DFT results

Within r2SCAN on HSE06 geometries, Be on B's site next to a vacancy of N in h-BN [P63/mmc] (at the measured lattice, charge -1, spin 1/2, about C2v symmetry, nucleus: B with 2 N at 1.47 to 1.52 Å, with the most spin, mean of 2 alike) (remark: in a test radical the isotropic part was over 25% off the all-electron value) is found to have an isotropic ¹¹B hyperfine coupling a of 33.8 MHz and an axial ¹¹B hyperfine coupling b (A∥ = a + 2b) of 18.6 MHz.